First-principles data

Task: estimate the PW91 result for δ-NW(11-20) surface (10.0 Å film) (remark: doubtful: it includes the strain energy of another functional's geometry).
Answer: γ_surf 1.80 J m-2

Q: What does PBE give for cubic Co(110) surface in Fm-3m, No. 225 (7.3 Å film) (remark: doubtful)?
A: The γ_surf is 2.91 J m-2.
When Co (Fm-3m) is measured, the mean surface energy is 1.95 J/m² (solid at melting point).

Q: What does PBE give for hexagonal Cu2LiSn(10-10) surface in P63/mmc, No. 194 (7.3 Å film)?
A: The γ_surf is 1.49 J m-2.

Q: What does PBEsol give for orthorhombic FeMoP(100) surface in Pnma, No. 62 (11.7 Å film) (remark: doubtful)?
A: The γ_surf is 3.37 J m-2.

Q: What does PBEsol give for 2H-CuInO2(11-20) surface (8.3 Å film)?
A: The γ_surf is 0.95 J m-2.

Task: estimate the MACE-MPA-0 (machine-learned potential) result for tetragonal Al4Ba(100) surface in I4/mmm, No. 139 (18.1 Å film).
Answer: γ_surf 0.73 J m-2

Task: estimate the PBEsol result for orthorhombic Ir3Li(100) surface in Imm2, No. 44 (4.0 Å film).
Answer: γ_surf 2.87 J m-2

Task: estimate the CHGNet 0.3.0 (machine-learned potential) result for the (110) surface of L10 MnGa in P4/mmm (5.8 Å film).
Answer: γ_surf 0.80 J m-2

Q: What does EAM (force field) give for monoclinic Cu3Ni2(100) surface in C2/m, No. 12 (7.2 Å film)?
A: The γ_surf is 2.81 J m-2.

Q: What does PET-OMat-S (machine-learned potential) give for the (100) surface of InAl2PAs2 in Imm2 (8.2 Å film)?
A: The γ_surf is 0.64 J m-2.

Task: estimate the PET-OMat-S (machine-learned potential) result for orthorhombic CoSiV(010) surface in Pnma, No. 62 (3.6 Å film).
Answer: γ_surf 2.46 J m-2

Q: What does PBEsol give for face-centered cubic Rh(110) surface (13.4 Å film)?
A: The γ_surf is 2.84 J m-2.